DFT results

A vanadium atom occupying an In lattice site in intermetallic Ni$_3$In (space group P6$_3$/mmc) (site fraction 1/6) was studied in DFT (PBEsol), where its total magnetization of the cell equals 0.000 μ_B and its largest single-site spin moment (m$_{max}$) equals 0.000 μ_B.
Within r2SCAN+rVV10, a neutral O vacancy (site 1 of 5) in CoBiAsO5 (space group P-1) (32-atom cell) is found to have a total magnetization of the cell of 12 μ_B and a largest single-site spin moment (m$_{max}$) of 2.636 μ_B.
A Ce atom occupying a Sr lattice site in strontium orthostannate (space group P4$_2$/ncm) (site fraction 1/8) was studied in EV93 (remark: doubtful: the moment doesn't fit the electron count, so bands are partly filled on this k-mesh), where its total magnetization of the cell equals 1.251 μ_B and its largest single-site spin moment (m$_{max}$) equals 0.998 μ_B.
Within DFT (PBEsol), a neutral Mg vacancy in Mg2VO3 (space group Immm) (48-atom cell) (remark: doubtful) is found to have a total magnetization of the cell of 0.204 μ_B and a largest single-site spin moment (m$_{max}$) of 2.023 μ_B.
Within DFT (r2SCAN), a neutral missing As atom in BaScAsO$_5$ (space group C2/c) (supercell of 32 atoms) is found to have a total magnetization of the cell of 1 μ_B and a largest single-site spin moment (m$_{max}$) of 0.417 μ_B.
Within hybrid DFT (HSE06), F substituting for O in Gd2BiO2 (space group I4/mmm) (25% F) is found to have a total magnetization of the cell of 28.08 μ_B and a largest single-site spin moment (m$_{max}$) of 6.925 μ_B.
Within vdW-DF2, Se substituting for F in Cs2RbGaF6 (space group Fm-3m) (1 in 18) is found to have a total magnetization of the cell of 1.013 μ_B and a largest single-site spin moment (m$_{max}$) of 0.512 μ_B.
A Pb atom occupying a Bi lattice site in Bi$_2$InS$_4$Cl (space group C2/m) (site fraction 1/6) was studied in HLE17, where its total magnetization of the cell equals 0.995 μ_B and its largest single-site spin moment (m$_{max}$) equals 0.155 μ_B.
A Cd atom occupying a Sc lattice site (4-fold site) in CaMgSc$_4$O$_8$ (calcium magnesium scandium oxide) (space group R3m) (site fraction 1/16) was studied in DFT (r2SCAN), where its total magnetization of the cell equals 1 μ_B and its largest single-site spin moment (m$_{max}$) equals 0.142 μ_B.
A Ga atom occupying a Pb lattice site in intermetallic TiPdPb (space group F-43m) (site fraction 1/8) was studied in DFT (LDA) (remark: doubtful), where its total magnetization of the cell equals 0.000 μ_B and its largest single-site spin moment (m$_{max}$) equals 0.000 μ_B.
Within DFT (LDA), Ge substituting for Ga in KGaPo2 (space group I4/mcm) (1 in 8) (remark: doubtful) is found to have a total magnetization of the cell of 0.346 μ_B and a largest single-site spin moment (m$_{max}$) of 0.047 μ_B.
Within hybrid DFT (HSE06), a neutral missing Sb atom (site 2 of 3) in Ga$_3$AsSb$_2$ (space group Pmm2) (supercell of 24 atoms) (remark: doubtful) is found to have a total magnetization of the cell of 0.500 μ_B and a largest single-site spin moment (m$_{max}$) of 0.074 μ_B.
Within DFT (r2SCAN), an As atom occupying a S lattice site (next to 1 Ag, 2 Cr and 1 Ti) in AgCrTiS$_4$ (silver chromium titanium sulfide) (space group I2$_1$2$_1$2$_1$) (site fraction 1/16) (remark: doubtful: the moment doesn't fit the electron count, so bands are partly filled on this k-mesh) is found to have a total magnetization of the cell of 11.33 μ_B and a largest single-site spin moment (m$_{max}$) of 2.884 μ_B.
An As atom occupying a Te lattice site (next to 3 In) in AgIn$_5$Te$_8$ (silver indium telluride) (space group P-42m) (site fraction 1/16) was studied in SCAN+rVV10 (remark: doubtful: the moment doesn't fit the electron count, so bands are partly filled on this k-mesh), where its total magnetization of the cell equals 0.689 μ_B and its largest single-site spin moment (m$_{max}$) equals 0.092 μ_B.
Within PBEsol+SOC, N substituting for O (2-fold site) in SbTaO4 (space group Pnna) (6.25% N) is found to have a total magnetization of the cell of 1.004 μ_B, a largest single-site spin moment (m$_{max}$) of 0.486 μ_B and a magnitude of the largest atomic orbital magnetic moment of 0.003 μ_B.
Within DFT (r2SCAN), a Rb atom occupying a Ba lattice site in Ba$_2$LaTaO$_6$ (barium lanthanum tantalum oxide) (space group C2/m) (x_Rb = 12.5%) is found to have a total magnetization of the cell of 1 μ_B and a largest single-site spin moment (m$_{max}$) of 0.069 μ_B.